{"compound": "Ba4Tl3InAs4", "space_group": "Cm", "method": "GGA-PBEsol", "lowest ω_opt(Γ) (< 0 if imaginary) [cm⁻¹]": 44.23}